Relaxed structures from a DFT study of the aqueous cleavage of the Zn-O bond of Zn(OH)(H2O)2-OSn(OH)3 (a cluster model of an oxide of In, Ga, Zn or Sn, such as IGZO or ITO) by H2O2 (keeping its O-O bond); 3 further explicit waters

They can include metastable forms and fragments. Learned potentials proposed many of the starting structures.

An intermediate (16 H, 12 O, 1 Sn and 1 Zn atoms, singlet), relaxed in B3LYP-D4 in a continuum of water:
30
pbc="F F F"
O -0.95 1.752 -2.019
Sn 1.903 0.538 0.468
O 1.641 -0.64 2.16
O 3.589 -0.42 -0.191
O 0.605 -0.835 -0.497
Zn -1.325 -1.13 0.006
O -1.965 -0.725 -1.997
O -0.665 -1.83 1.905
O -2.413 -2.893 -0.143
O -2.034 0.535 0.86
O -2.789 1.45 0.018
O 2.977 2.001 1.413
O 0.165 1.616 1.34
O 1.563 1.69 -1.217
H 0.015 1.774 -1.73
H -1.245 -1.573 2.638
H 3.354 -1.228 -0.672
H -1.58 0.166 -2.21
H -2.149 1.681 -0.699
H 0.232 -1.396 2.087
H -2.596 -3.218 -1.04
H -2.049 -3.648 0.348
H 0.656 -0.698 -1.456
H 0.25 1.709 2.302
H -1.594 -1.343 -2.646
H 3.92 1.775 1.406
H 1.956 2.569 -1.108
H -1.047 2.414 -2.719
H 2.362 -1.285 2.229
H -0.787 1.192 1.165

An intermediate (16 H, 12 O, 1 Sn and 1 Zn atoms, singlet), relaxed in B3LYP-D4 in a continuum of water:
30
pbc="F F F"
O 0.097 0.448 -2.762
Sn -1.463 0.865 -1.424
O -0.628 0.441 2.115
O -2.477 1.174 0.378
O -0.663 -0.873 -0.458
Zn 0.694 -0.814 1.041
O -2.303 2.39 -2.517
O 2.169 -0.595 2.58
O -0.005 -2.535 2.122
O 1.847 0.766 -0.007
O 2.279 0.305 -1.315
O -0.073 2.231 -0.578
O 2.037 -2.099 -0.077
O -2.893 -0.329 -2.293
H 0.18 1.145 -3.43
H -0.219 1.244 2.472
H -3.266 0.613 0.433
H 1.437 0.349 -1.898
H 1.81 -0.553 3.481
H 2.702 0.21 2.477
H -0.975 -2.569 2.173
H 0.252 -3.371 1.701
H -0.354 -1.493 -1.136
H 1.096 1.481 -0.218
H -1.831 3.214 -2.328
H -0.44 2.646 0.218
H 2.819 -2.373 0.427
H 2.361 -1.435 -0.731
H -1.381 0.752 1.515
H -2.807 -1.236 -1.963

The products' complex (16 H, 12 O, 1 Sn and 1 Zn atoms, singlet), relaxed in B3LYP-D4 in a continuum of water:
30
pbc="F F F"
O 0.054 -1.749 -0.944
Sn 1.691 -1.786 0.37
O 2.967 -2.23 -1.177
O 1.941 0.384 -0.175
O 3.295 -1.541 1.63
Zn -1.492 1.438 -0.255
O -2.18 -0.549 -0.392
O 1.454 -3.761 0.87
O -0.943 1.111 1.684
O -0.158 0.363 -2.578
O 0.033 1.336 -1.51
O -1.129 3.567 0.003
O -3.427 2.04 -0.68
O 0.364 -1.08 1.815
H -0.061 -2.617 -1.36
H 1.166 0.803 -0.739
H 2.753 0.511 -0.691
H -1.359 -1.121 -0.535
H 0.823 -3.848 1.6
H -0.391 0.246 1.754
H 3.545 -0.607 1.692
H -0.391 1.822 2.047
H -2.584 -0.855 0.434
H 2.471 -2.294 -2.007
H -1.54 3.949 0.797
H -0.186 3.783 0.079
H -0.036 -0.5 -2.092
H -3.523 2.896 -1.129
H -3.954 1.406 -1.193
H 0.799 -1.115 2.682

The reactants' complex (16 H, 12 O, 1 Sn and 1 Zn atoms, singlet), relaxed in B3LYP-D4 in a continuum of water:
30
pbc="F F F"
O 2.343 -0.789 -0.949
Sn 1.671 0.995 -0.091
O 0.861 -0.096 1.546
O 2.408 2.089 -1.673
O -0.13 0.578 -1.144
Zn -1.234 -1.051 -0.87
O -2.621 -1.928 -2.114
O -0.82 -1.939 0.945
O 0.304 -2.154 -1.803
O -1.609 1.933 1.549
O -1.117 1.219 2.706
O 3.314 1.292 1.114
O -2.793 0.155 -0.075
O 0.636 2.696 0.546
H 2.896 -1.28 -0.323
H -1.561 -1.872 1.569
H 2.912 1.507 -2.262
H -2.413 -2.824 -2.426
H -0.358 0.677 2.321
H -0.11 -1.294 1.292
H 1.159 -1.706 -1.482
H 0.357 -3.078 -1.515
H -0.677 1.377 -1.179
H -0.751 2.318 1.14
H -3.537 -1.96 -1.79
H 4.003 1.757 0.615
H 1.159 3.199 1.189
H -2.387 0.821 0.551
H 1.564 -0.322 2.174
H -3.467 -0.319 0.436
